Computed values

When the point defect Va_Pd^{×} (next to 8 Mg and 2 Pd) in SrMg9Pd3 in P-1 (26-atom supercell) is calculated with PBEsol, the mean outward relaxation of the nearest neighbours around the defect is 0.024 Å and the largest host-atom relaxation distance is 0.110 Å.